Computed values

compound & system & functional & remark & nuclear quadrupole coupling constant C_Q of ¹⁷O [MHz] & η (EFG) \\
\hline
glassy InGaZnO$_{4}$ & O atom (bonded to 2 In and 1 Ga at 1.83 to 2.25 Å), defect-free, quenched sample 3 & r2SCAN & such values missed their lab check; a learned potential made the glass & 3.33 & 0.66 \\